formula, symmetry, system, functional, remark, result
VP4, No. 15, at 300 kelvin, r2SCAN meta-GGA, -, "median phonon group velocity (heat-carrying modes, κ_max direction) 3.4 km/s; median phonon scattering time for heat-carrying modes in the direction of best heat conduction 17 ps"
MgIn2F8, C2/m, -, r2SCAN meta-GGA, -, Fröhlich α (electrons) 3.42; polaron binding energy E_pol (electron) 184 meV; electron polaron effective mass 1.1 m₀; mean energy of the longitudinal polar phonons 51 meV
AlCl3, No. 12, holes, r2SCAN + SOC, -, Seebeck coefficient at 900 K and a carrier concentration of 1e+18 cm⁻³ 827 μV K⁻¹; Seebeck coefficient at 900 K and a carrier concentration of 1e+19 cm⁻³ 628 μV K⁻¹; Seebeck coefficient at 900 K and a carrier concentration of 1e+20 cm⁻³ 431 μV K⁻¹; Seebeck coefficient at 900 K and a carrier concentration of 1e+21 cm⁻³ 240 μV K⁻¹
LiH2PO4, No. 33, holes, r2SCAN + SOC, "The holes are so heavy that they may hop rather than move in bands, which the calculation assumes", Seebeck coefficient at 900 K and a carrier concentration of 1e+18 cm⁻³ 835 μV K⁻¹; Seebeck coefficient at 900 K and a carrier concentration of 1e+19 cm⁻³ 637 μV K⁻¹; Seebeck coefficient at 900 K and a carrier concentration of 1e+20 cm⁻³ 438 μV K⁻¹; Seebeck coefficient at 900 K and a carrier concentration of 1e+21 cm⁻³ 236 μV K⁻¹
Sr2LaF7, No. 156, -, r2SCAN meta-GGA, -, largest linear electro-optic coefficient 1.44 pm/V; largest EO figure of merit n³r 5.51 pm/V; highest n³r normalized by the relative permittivity in the field direction 0.48 pm/V
Ti2C, Fd-3m, -, r2SCAN meta-GGA, -, SC transition temperature (mu star = 0.10) 0.00 K; SC transition temperature (mu star = 0.16) 0.00 K
VSb(PO4)2, No. 11, -, r2SCAN+U and HSE06, -, frequency ω of the strongest infrared-active mode 1149 1/cm; IR intensity of the most intense mode 2738 km/mol; total integrated IR intensity 11587 km/mol; highest polar LO phonon frequency 1303 1/cm
Nb2(PO4)3, No. 15, -, r2SCAN meta-GGA, -, phonon contribution to the Helmholtz free energy (T = 50 K) 90 meV/atom; phonon contribution to the Helmholtz free energy (T = 100 K) 88 meV/atom; phonon contribution to the Helmholtz free energy (T = 200 K) 80 meV/atom; phonon contribution to the Helmholtz free energy (T = 298 K) 66 meV/atom; phonon contribution to the Helmholtz free energy (T = 600 K) -8 meV/atom; phonon contribution to the Helmholtz free energy (T = 1000 K) -159 meV/atom
CuCoGeS4, No. 74, -, r2SCAN meta-GGA, -, Fröhlich α (electrons) 0.201; polaron binding energy E_pol (electron) 5.6 meV; electron polaron effective mass 0.43 m₀; mean energy of the longitudinal polar phonons 28 meV
HfCoP, No. 62, -, r2SCAN + SOC, "The undoped crystal's own electrons and holes change the coefficient by 10 μV/K or more up to 10²¹ per cm³ at 300 K, up to 10²¹ at 600 K and up to 10²¹ at 900 K, and the second set's often at heavier doping and lower temperature too. Those values, of which some even have their sign reversed, hang on the overlap, and on giving electrons and holes the same relaxation time. r2SCAN can close a real gap. HSE06 gives these bands no gap", thermoelectric power of the undoped crystal at 300 K -27 μV K⁻¹; thermoelectric power of the undoped crystal at 600 K -34 μV K⁻¹; thermoelectric power of the undoped crystal at 900 K -39 μV K⁻¹
AgHg2BS4, No. 31, holes, r2SCAN + SOC, "The undoped crystal's own electrons and holes change the coefficient by 10 μV/K or more up to 10¹⁸ per cm³ at 900 K, and the second set's often at heavier doping and lower temperature too. Those values hang on the gap, and on giving electrons and holes the same relaxation time. r2SCAN usually makes a gap too narrow. HSE06 gives these bands a gap of 1.63 eV", maximum S²σ/τ at 300 K 9.4 ×10¹⁰ W/(m K² s); maximum S²σ/τ at 600 K 22 ×10¹⁰ W/(m K² s); maximum S²σ/τ at 900 K 31 ×10¹⁰ W/(m K² s)
BaAs2O6, No. 193, -, r2SCAN meta-GGA, -, largest phonon frequency in the Brillouin zone 772 1/cm; highest longitudinal-optic mode frequency at the Brillouin zone centre 772 1/cm; average phonon frequency ⟨ω⟩ 413 1/cm; first-moment Debye temperature 791 K; largest gap in the vibrational density of states (VDOS) 12 1/cm; E_ZPE 76.7 meV/atom